Simulation summary

quartz (O2Si) [P3221, No. 154], interstitial lithium atom, charge 0, spin 1/2, about C1 symmetry, nucleus: O with 2 Si at 1.60 to 1.61 Å, 3.46 Å from the atom with the most spin by r2SCAN on HSE06 geometries (remark: this charge is never the stable one; its structure isn't quite that of the measured centre) -> CQ(¹⁷O) -5.26 MHz, net spin within the atom's Voronoi cell 0.036 electrons
baddeleyite-type HfO2, ruthenium substitutional on hafnium, charge 0, spin 1, about C1 symmetry, nucleus: O with 1 Ru at 2.11 Å and 3 Hf at 2.15 to 2.27 Å, 2.11 Å from the atom with the most spin by r2SCAN on HSE06 geometries -> CQ(¹⁷O) -2.76 MHz, net spin within the atom's Voronoi cell 0.053 electrons